Computed values

Within DFT (LDA), TiCo5 (Cmmm) (remark: doubtful: it includes the strain energy of another functional's geometry) is found to have a ΔE$_{f}$ of -0.2 eV per atom.